Mg5 cluster on Rh(111), putative global minimum, unreacted with the surface by PBEsol (remark: the same calculation in r2SCAN+rVV10 missed its lab check) => island binding energy per atom with respect to well-separated adatoms (> 0 if bound) -0.08 eV, dissociation energy for loss of one atom as an isolated adatom -0.10 eV, E_form per atom (vs. bulk metal) -0.94 eV, per-atom atomization energy of the supported cluster, to free atoms and the bare surface 2.66 eV, energy to split into supported clusters of 3 and 2 atoms -0.15 eV
near-interface V_O–N defect in the Al2O3/Al0.25Ga0.75N(0001) stack, 0.8 Å inside the a-Al2O3 layer, measured from interface 1 with the Ga-face (0001) of Al0.25Ga0.75N by r2SCAN (remark: one site in one model; a nearby site is lower; a lower state of another sort isn't counted; a lower structure may be missing; not checked against measurements) => N binding energy at fixed charge state q = +2 (free-atom reference, positive = bound) 2.36 eV, E_bind(N) (relative to the isolated atom, εF at the VBM of Al0.25Ga0.75N, positive if exothermic) 2.36 eV, binding energy relative to an isolated N atom with the Fermi level at midgap of Al0.25Ga0.75N (positive = bound) 4.60 eV
SiH2I adsorbed on Co/Si-terminated CoSi(100) precovered with 3.2 Me-amd per nm², 1.56 nm² cell, Me-amd: N,N'-dimethylacetamidinate by rev-vdW-DF2 (remark: this method missed its lab check on clean surfaces; the layer has a lower arrangement that the search missed) => formation energy w.r.t. SiH4(g) + HI(g) + H2(g) -1.53 eV
the gas-phase abstraction SiH(N(CH3)2)3 + NH2 → SiH(N(CH2)(CH3))(N(CH3)2)2 + NH3 by PW6B95-D3(BJ)//ωB97X-D3(BJ) (remark: the same calculation in ωB97M-V missed its lab check on activation energies) => enthalpic barrier at 298 K from infinitely separated reactants along the doublet reaction path -3.7 kJ/mol
reaction SiH2Cl2* → SiH2Cl* + Cl* on Si-terminated NiSi2(111) precovered with 8.7 Cl per nm², in-plane cell area 1.15 nm² by optB88-vdW//rev-vdW-DF2 (remark: the same calculation in rev-vdW-DF2 missed its lab check on clean surfaces' barriers; the barrier may be too high, as the path starts above the reactants' lowest state; the surface itself rearranges; the layer rearranges into a higher form than its reference, and a lower one may exist) => TS energy vs. gas-phase reactant 2.79 eV
(OH + H)/AlN(10-10) (one Al-OH bond per top Al, one N-H bond per top N), Si atom (bonded to 2 H and 2 Cl, and to O of the surface) of intact adsorbed SiH2Cl2, areal coverage of 1.08 per square nanometer by r²SCAN ΔSCF on r²SCAN+rVV10 geometries (remark: its lab check passed, but had no case like this; the surface is metastable, as it has a lower form) => Si 2p3/2 core-level binding energy (CLBE, from the surface's pre-adsorption vacuum level, aligned to one measured peak) 106.89 eV
Ge (Fd-3m, #227), chlorine interstitial at the Lomer edge dislocation, Burgers vector 1/2⟨110⟩, line along ⟨110⟩, glide plane (001), core structure: 5/7 ring, one defect per 16.1 Å of line by r2SCAN (remark: the crystal between the cell's cores is strongly sheared) => d_min(Cl–X) in bulk, X = any neighboring atom, charge state +1 2.27 Å, Löwdin charge of Cl in the bulk, charge state +1 -0.06 e
(0001) surface of GaN with an F : top-Ga ratio of 3 : 4, top Ga atom (originally bonded to 3 N and 3 F) carrying 1 I (the surface has 1 F fewer), surface area of 1.40 nm² per cell by r²SCAN+rVV10 (remark: the polar slab has an unscreened field) => q_Bader(Ga) 1.60 e, displacement of the Ga atom away from the surface -0.07 Å, shortest bond distance from the Ga atom to the surface 1.94 Å, no. of Ga-surface bonds left 3